Computed values

α-quartz SiO₂(0001) with a geminal silanol density of 9.7 nm⁻², Hf atom (in C12H33HfN4; bonded to 4 N, and to O of the surface) of reacted Hf(NEtMe)4 (turned into C12H33HfN4 (with H from the slab, on O)), coverage = 0.70/nm2 by HSE06 ΔSCF on r2SCAN+rVV10 geometries (remark: its lab check passed, but had no case like this; its calibration, in a metal, may not carry over; other products may be lower; less sure for a transition metal in a compound) => Hf 4f7/2 binding energy (referenced to the vacuum level of the adsorbate-free surface, calibrated to one measured line) 20.63 eV
ZnInGaO4 [R3m], Ce on Ga's site, with the pure elements as reservoirs by HSE06 hybrid DFT (remark: a hybrid suits this metal reservoir poorly; not checked against measurements) => formation energy ΔEf with the Fermi level at the center of the bandgap -3.96 eV, lowest-formation-energy charge state at midgap 1 e, defect formation energy at the valence band maximum (q = +1) -5.48 eV, defect formation energy at the valence band maximum (q = 0) -2.71 eV
Mn at the Σ7 (111) twist grain boundary in fcc Cu, on Cu sites, solute coverage 0.86 atoms/nm² by DFT-LDA (remark: the solute changed the boundary's structure) => Mn solute magnetic moment 3.40 μ_B
zircon-type HfSiO₄, defect pair of a vacant O site and a substitutional N impurity at the O site (Va_{O}–N_{O}), charge +2, spin 1/2, about Cs symmetry, nucleus: O with 1 Si at 1.63 Å and 2 Hf at 2.09 to 2.35 Å, 2.91 Å from the atom with the most spin, mean of 2 alike by HSE06 hybrid DFT => isotropic ¹⁷O hyperfine constant A_iso -5.16 MHz, anisotropic ¹⁷O hyperfine coupling constant b (A∥ = a + 2b) -2.55 MHz, ¹⁷O CQ -2.84 MHz, ηQ 0.87, atomic spin population (Voronoi partitioning) 0.014 electrons, s-orbital spin population in the atom's PAW sphere 0.001 electrons
the Cu vacancy on Al-terminated θ-CuAl2(211), ideal cut, lowest-energy termination by r2SCAN + transition-state theory with r2SCAN vibrations (remark: this method missed its lab check on pure metals' adatoms; its lowest form is Al vacancy plus Al on Cu's site; a lower path may exist; this ideal face wouldn't be stable in equilibrium) => decimal logarithm of the defect diffusivity in cm²/s for surface migration along [1̄11] at 300 °C -17.2, log10 surface mass diffusivity δD [cm³/s], stoichiometric crystal, [1̄11] direction, 100 °C -39.4, log10 surface mass diffusivity δD [cm³/s], stoichiometric crystal, [1̄11] direction, 300 °C -28.6, log10 surface mass diffusivity δD [cm³/s], stoichiometric crystal, [1̄11] direction, 400 °C -25.7
CH₃N(CH₂)NH₂* → CH₃N(CH)NH₂* + H* on W(110) by harmonic transition-state theory on RPBE//rev-vdW-DF2 => base-10 logarithm of the forward reaction rate constant in s⁻¹ at 200 °C 9.4, base-10 logarithm of the forward reaction rate constant in s⁻¹ at 300 °C 10.1, base-10 logarithm of the forward reaction rate constant in s⁻¹ at 400 °C 10.6, log10(k_rev/s⁻¹) at 300 °C, per site at unit coverages 2.8
alpha-Al2O3 [R-3c], Y on Al's site, charge +1, spin 1/2, about C1 symmetry, nucleus: O with 4 Al at 1.87 to 2.01 Å, 2.49 Å from the atom with the most spin by HSE06 hybrid DFT (remark: the sign means little, as η is near 1) => ¹⁷O CQ 1.17 MHz, ηQ 0.92
(110)-oriented Si with an otherwise H-saturated surface, reaction Si2Cl6(g) → Si2Cl5* + Cl* (dissociative adsorption) at two bonded surface atoms (bare Si and bare Si), in-plane supercell area of 1.25 nm² by transition-state theory on HSE06-D3(BJ)//r2SCAN+rVV10 with a ωB97M-V cluster correction (remark: r2SCAN+rVV10 missed its lab check on barriers) => log10 of the barrier-crossing rate in s⁻¹ per vacant site from the gas phase at 400 °C and 1 Torr 1.1, log10 of the barrier-crossing rate in s⁻¹ per vacant site from the gas phase at 600 °C and 1 Torr 1.0, log10 of the barrier-crossing rate in s⁻¹ per vacant site from the gas phase at 800 °C and 1 Torr 0.9, log10 of the barrier-crossing rate in s⁻¹ per vacant site from the gas phase at 1000 °C and 1 Torr 0.9, log10 k for the surface reaction of the adsorbed reactant (k in s⁻¹, 400 °C) 9.4, log10 k for the surface reaction of the adsorbed reactant (k in s⁻¹, 600 °C) 10.0
splitting of MoO₂(C₂H₄)Br* into co-products MoO₂Br* and C₂H₄* on the (110) face of molybdenum by RPBE//rev-vdW-DF2 (remark: this method puts whole depositions too far uphill) => energy of reaction with all species adsorbed separately -0.34 eV
ordered Hf₀.₅Zr₀.₅O₂ [Pc], defect pair of a substitutional N impurity at the O site and a substitutional F impurity at the O site (N_{O}–F_{O}), chemically ordered alloy, most stable configuration at every charge state by r2SCAN meta-GGA (remark: its two charges lie on unlike sites or axes; not checked against measurements) => E(0/2+) - E_VBM 0.91 eV, pressure coefficient of ε(+2/0) − EV -11 meV/GPa, pressure coefficient of the (+2/0) transition level relative to the conduction band, as depth below the CBM 24 meV/GPa
Si₀.₅Ge₀.₅(100)(2×1) with one Cl per dimer atom, etch step (*Si)SiCl3 + HCl(g) → *SiH + SiCl4(g) (HCl breaking the last Si-Si back bond; once the site has reacted with 2 Cl2), surface area of 1.22 nm² per cell by HSE06-D3(BJ)//r2SCAN+rVV10 (remark: r2SCAN+rVV10 missed its lab check on barriers; a barrierless path may exist; a higher saddle may lie on the way; includes the strain of a crowded layer; one random arrangement of the alloy; other bonds change too; the saddle covers only a later part of the step) => reaction barrier with respect to the path's starting point 1.07 eV, ΔETS (relative to the separated reactants) -0.05 eV
reaction (EtCp)* → cyclo[C(CHCH3)CHCHCHCH]* + H* on Al/Co-terminated CoAl(110) by RPBE//rev-vdW-DF2 (remark: not checked against measurements) => energy of reaction with all species adsorbed separately -0.24 eV
rearranged form of bare β-Ga2O3(010), after adsorbing 2.9 HBr per nm², reaction HBr(g) → HBr(surface, split or whole), 1.37 nm² cell by r2SCAN+rVV10 (remark: not checked against measurements) => cumulative average reaction energy up to this coverage, starting from zero -2.58 eV, avg. reaction energy, initial coverage 0.7 nm⁻², final coverage as stated -2.58 eV
Sc at the symmetric Σ11 (113)[11̄0] tilt GB in face-centered cubic Ir, segregant areal density 1.17 nm^-2 by r2SCAN meta-GGA (remark: this method missed its lab check) => minimum segregation energy over all sites, relative to the most stable bulk Ir site (negative if bound) -0.28 eV
gas-phase dissociative electron attachment e⁻ + AlMe2(NEtMe) → AlMe2 + NEtMe⁻ by ωB97M-V//ωB97X-D3(BJ) (remark: not checked against measurements) => minimum energy thermochemically required for the reaction at 0 K 3.55 eV
R3m-structured InGaZnO₄ with 7.7×10²⁰ Zr atoms per cubic centimeter in place of 6.25% of its In atoms, host crystal with unmixed Ga and Zn layers at its undoped r2SCAN lattice constants, regularly spaced neutral dopants, without spin-orbit effects by r2SCAN meta-GGA (remark: not checked against measurements) => Fermi velocity relative to that of the undoped band, corrected for supercell zone folding 0.99, Bloch spectral weight of the unfolded band at the Fermi level EF 98 %, contribution of zirconium orbitals to the band on the Fermi surface (FS) 0.4 %, contribution of the replaced host atom to the band at the Fermi surface before doping 1.8 %